DFT results

| crystal | case | functional | remark | site-averaged initial-state O 1s CLBE shift relative to the same sites without the defect [eV] |
|---|---|---|---|---|
| underdense amorphous InGaZnO₄ of density 4.75 g/cm³ | 11 non-hydroxyl O atoms (those within 4 Å of the defect) at an O vacancy holding two H (charge +2; as one H on metal and a hydroxyl; the missing O was bonded to 2 In and 1 Ga; nearest metals Ga at 1.7 Å, In at 2.0 Å, In at 2.3 Å, In at 3.6 Å and Zn at 4.6 Å) | r²SCAN | not checked against measurements; a learned potential made the glass; without the cell's charged background, about 0.2 eV higher per unit of positive charge | 0.32 |